Simulation summary

compound; symmetry; theory; remark; formation energy per atom [eV atom⁻¹]
Si₇C; Pm, no. 6; DFT-LDA; -; 0.17
V2SiMoC4; P3m1; r²SCAN; -; 0.07
ZnHfS₂O; Cc, no. 9; r²SCAN; -; -1.84
Cd₃Mg₂STe₄; R3m, no. 160; r²SCAN; -; -0.80
SrLa2AlC; P4/mmm; r²SCAN; -; -0.13
Sr₂LaFe₂RuO₉; P-3m1, no. 164; GGA-PBEsol; -; -2.16
AlGaTe2; Cm; HSE06+D3(BJ); -; -0.41
SrCu₂SiSe₄; I-42m, no. 121; HSE; -; -0.88
Ti-Os-Ga compound TiOsGa₂; F-43m, no. 216; HSE; doubtful: it includes the strain energy of another functional's geometry; -0.30
Hf₃Ta₂NbC₆ (hafnium tantalum niobium carbide); P-3m1, no. 164; PET-OMAD-S (machine-learned potential); -; -0.90
LaBiInS4Cl; Cm; WC; doubtful: it includes the strain energy of another functional's geometry; -1.17
MoZrTa2Si2; Fmm2; HSE; -; -0.59